We ran hybrid DFT (HSE06) on tetragonal Co2Pd2AsP in P4mm, tetragonal and found that its computed band gap is 0.00 eV.

We ran r2SCAN+rVV10 on triclinic C12H8MnN2Se3Sn in P-1, triclinic and found that its computed band gap is 1.26 eV.

We ran hybrid DFT (HSE06) on monoclinic GdMoO4Cl in C2/m, monoclinic and found that its computed band gap is 3.92 eV.

We ran r2SCAN+rVV10 on monoclinic Ac5U2S12 in C2/m, monoclinic and found that its computed band gap is 0.00 eV.

We ran hybrid DFT (HSE06) on monoclinic La2UPuN4 in P2/m, monoclinic and found that its computed band gap is 0.00 eV.

We ran r2SCAN+U on triclinic Yb2CuPo2O6(SO4)2 in P-1, triclinic and found that its computed band gap is 0.66 eV.

When SiO2 in I-4 is calculated with hybrid DFT (HSE06), the computed band gap is 7.58 eV. Measurements on SiO2 (phase not stated) find a band gap of 9.0 eV (indirect).

We ran DFT (r2SCAN) on hexagonal LiBa3Os2O9 in P6_3/mmc, hexagonal and found that its computed band gap is 0.00 eV.

When orthorhombic CuInTe2 (copper indium ditelluride) in Pmn2_1, orthorhombic is calculated with hybrid DFT (HSE06), the computed band gap is 0.35 eV. In experiments on CuInTe2 (chalcopyrite, I-42d), the band gap is 0.95 eV (298 K).

We ran r2SCAN+rVV10 on La5SiTe4 in I4/m and found that its computed band gap is 0.00 eV.

When monoclinic C8H10N4NiO6 in P2_1/c, monoclinic is calculated with hybrid DFT (HSE06), the computed band gap is 5.06 eV.

When monoclinic YScAu6 in C2/m, monoclinic is calculated with hybrid DFT (HSE06), the computed band gap is 0.00 eV.

When monoclinic Sr2Ca3Ag2 in C2/m, monoclinic is calculated with DFT (r2SCAN), the computed band gap is 0.00 eV.

When trigonal K2Np(PO4)2 in P-3, trigonal is calculated with DFT (r2SCAN), the computed band gap is 1.99 eV.

When monoclinic Hf3Pd2Si4 in C2/m, monoclinic is calculated with DFT (r2SCAN), the computed band gap is 0.00 eV.

When Ce(AsO4)Cl in C2/m is calculated with hybrid DFT (HSE06), the computed band gap is 2.44 eV.